DFT results

In3Ga3P2As4 (space group Pm) was studied in LDA (remark: doubtful: it includes the strain energy of another functional's geometry), where its ΔH_mix relative to In3PAs2 (Pm) and Ga3PAs2 (Pm) equals 22.88 meV per atom.